the aqueous cleavage of the Si-O bond of Si(OH)2-O in the ring Si(OH)2O(SiH2O)4 (a cluster model of SiO2) by two HF, 3 further explicit waters, etchant at 1 mol/L, its parts already together, associative path by ωB97M-V/SMD//B3LYP-D4 (remark: this method missed its lab check) → gas-phase electronic part of the Gibbs energy barrier at 25 °C -19.2 kJ/mol, continuum solvation part of the Gibbs energy barrier at 25 °C 0.6 kJ/mol, zero-point part of the Gibbs energy barrier at 25 °C 9.9 kJ/mol, thermal enthalpy part of the Gibbs energy barrier at 25 °C -1.9 kJ/mol, entropic (-TΔS) part of the Gibbs energy barrier at 25 °C 61.1 kJ/mol
clean (100) face of germanium with p(2×2)-ordered buckled dimers, band of the antisymmetric Si-C stretch of CH3 bonded to Si (mixed with the rock of CH3 bonded to Si; one mode per cell) at the reacting site after the step SiMe3(NMe2) → SiMe3* + NMe2*, 1.3 nm² cell by r²SCAN+rVV10 (remark: the product may have lower forms) → mean length of the stretching bonds 1.871 Å, Cartesian force constant between the bond's two atoms (along the bond) 14.3 eV/Å², share of the named motion in the band 50 %